| compound | space group | case | theory | remark | result |
|---|---|---|---|---|---|
| Y$_{3}$Zn$_{9}$Al$_{2}$ | C2/m, No. 12 | neutral Zn monovacancy (8-fold site), 28-atom supercell | HISS | - | average DOS within approximately ±0.4 eV of the Fermi level 0.393 states/eV per atom |
| MgPd$_{5}$Ga | P4/mmm, No. 123 | neutral Mg-on-Pd antisite (12-fold site), 28-atom cell, chemical potentials of the pure elements | r²SCAN+D3(BJ) | - | defect formation energy -1.34 eV |
| LiUN$_{2}$ | I4$_{1}$/amd, No. 141 | (001) face, 8.3 Å slab | PBEsol | - | surface energy γ 0.99 J/m2 |
| ordered Mg$_{0.5}$Cd$_{0.5}$S | Pmmn, No. 59 | (010) face, 13.2 Å slab | HSE06 | - | IP 5.85 eV |
| HgGeS | P3m1, No. 156 | (11-20) face, 7.1 Å slab | PET-OMat-S (machine-learned potential) | - | surface energy γ 0.17 J/m2 |
| SrMgAgZn | R3m, No. 160 | (11-20) face, 7.0 Å slab | r²SCAN | - | mean nearest-neighbor separation 2.848 angstrom; distance between the top and bottom atomic planes of the slab 4.781 angstrom; minimum nearest-neighbour distance 2.658 angstrom |
| Ca$_{2}$AuZn$_{4}$Si$_{3}$ | P-4m2, No. 115 | neutral Si monovacancy (8-fold site), 30-atom supercell | HSE06 | - | average DOS within approximately ±0.4 eV of the Fermi level 0.264 states/eV per atom |
| Au3InBi2 | Cmcm | - | HSE06 | doubtful: it includes the strain energy of another functional's geometry | heat of formation -0.10 eV per atom |
| Y2Ni4AlGe3 | P-4m2 | - | HSE06 | - | calculated band gap 0.00 eV |
| Rh$_{2}$CoSe$_{6}$ | - | (100)-oriented slab, approximately 9 Å thick, indexed in the ordered unit cell, with Te on the outermost Se sites | PBEsol | - | mean nearest-neighbor separation 2.419 angstrom; height difference Δz between the highest and lowest atoms 8.047 angstrom; substituent–host nearest-neighbor distance in the film 2.554 angstrom |
| Pt$_{4}$NiPd$_{3}$Ge$_{4}$ | I-42m, No. 121 | - | PBEsol | - | average DOS within approximately ±0.4 eV of the Fermi level 0.234 states/eV per atom |
| Ag$_{2}$Te$_{3}$ | Immm, No. 71 | (010) face, 4.3 Å slab | HISS | - | calculated band gap 0.00 eV |